bixbyite In2O3 (Ia-3, No. 206), Ru_In center, charge +1, spin 1, on the In site with 6 O at a mean 2.18 Å, about Ci symmetry, nucleus: In with 6 O at 2.12 to 2.30 Å, 3.34 Å from the atom with the most spin, mean of 2 alike by hybrid DFT (HSE06) (remark: the isotropic part lacks core polarization) → smallest-magnitude principal value of the ¹¹⁵In hyperfine tensor 66.8 MHz, indium-115 hyperfine tensor eigenvalue with the second-largest absolute value 67.5 MHz, ¹¹⁵In HFC tensor principal value of greatest magnitude 76.6 MHz
zinc-blende InP (F-43m), Na on In's site, charge -1, spin 1/2, about C3v symmetry, nucleus: In with 4 P at 2.55 to 2.56 Å, 4.52 Å from the atom with the most spin, mean of 3 alike by hybrid DFT (HSE06) (remark: the isotropic part lacks core polarization) → smallest-magnitude principal value of the ¹¹⁵In hyperfine tensor -14.6 MHz, indium-115 hyperfine tensor eigenvalue with the second-largest absolute value -14.9 MHz, ¹¹⁵In HFC tensor principal value of greatest magnitude -16.0 MHz